| compound | space group | functional | superconducting critical temperature Tc (isotropic Migdal–Eliashberg, r2SCAN) [K] |
|---|---|---|---|
| ScPd2Be2Al | Cmmm | isotropic Eliashberg theory in r2SCAN | 5.1 |